DFT results

* rutile TiO2, (110) film at +2% biaxial strain, space group Ima2, the ideal rutile cell's axes a ≤ b, single domain at 0 K and fixed strain: r2SCAN+rVV10 with PBEsol's Born charges and ε∞ (remark: this method missed its lab check; functionals disagree on how polar it is; the cell is polar, so this may be a frozen ferroelectric's response; undoped rutile TiO2 comes out much too soft) smallest principal component of the static permittivity tensor 137, intermediate principal static dielectric constant 170, max. principal static k-value 1360
* diamond cubic Si (Fd-3m), point defect Tc_i, charge 0, spin 1/2, about D2d symmetry, nucleus: Si with 4 Si at 2.33 to 2.39 Å and 1 Tc at 2.45 Å, 2.45 Å from the atom with the most spin, mean of 4 alike: HSE06 (remark: sensitive to the k-mesh) Voronoi spin population of the atom 0.070 electrons, s-orbital spin population in the atom's PAW sphere 0.001 electrons, Np↑ − Np↓ in the atom's PAW sphere 0.026 electrons
* w-Al0.67Sc0.33N with Mg at 6.25% of the metal sites and charge-balancing vacancies at 2.08% of the N sites, zero external stress, random alloy modelled by one Al29Sc16Mg3N47 SQS: PBEsol (remark: the same calculation in r2SCAN+rVV10 missed its lab check) k_t² 28.8 %
* gaseous [Cu(iPr-amd)]2, name: (N,N'-diisopropylacetamidinato)copper dimer: ωB97M-V//ωB97X-D3(BJ) (remark: not checked against measurements; the double hybrid and the other functionals disagree) vertical ionization potential 6.49 eV, adiabatic ionization energy (AIE) 6.30 eV